{"compound": "CH2NH* dissociation to CH2* + NH* on NiSi2(111)-Si", "method": "r²SCAN+rVV10//rev-vdW-DF2", "remark": "the same calculation in rev-vdW-DF2 missed its lab check", "activation barrier from the adsorbed reactant [eV]": 1.56, "energy of the transition state relative to the gas-phase reactant [eV]": -0.01}
{"compound": "fluorine transfer to the surface (MoF6* → MoF5* + F*) on tetragonal MoSi2(112) with Si termination and an initial F adatom density of 9.7 nm⁻²", "system": "A = 1.24 nm²", "method": "harmonic transition-state theory on r²SCAN+rVV10//rev-vdW-DF2", "remark": "the same calculation in rev-vdW-DF2 missed its lab check on clean surfaces' barriers; the barrier may be too high, as the path starts above the reactants' lowest state; the surface itself rearranges; the layer rearranges into a higher form than its reference, and a lower one may exist; may include a further rebuilding of the surface; any barrier to entering the layer is left out", "log10 of the reaction probability per collision from the gas (300 °C, if the layer doesn't block it)": 0.0}